Br4 Li7 N1 (No. 44) by r2SCAN+rVV10 → ⁷Li quadrupolar coupling constant 0.745 MHz